DFT results

* Y₂Pd₂Ga (Immm): r²SCAN plasma frequency 4.08 eV, Fermi-surface rms average of vF 4.96 ×10⁵ m/s, product of resistivity and mean free path 16.1 ×10⁻¹⁶ Ω m², minimum plasma energy ħω_p 2.55 eV, Drude plasma energy (maximum over directions) 5.25 eV, best-axis ρλ 11.2 ×10⁻¹⁶ Ω m²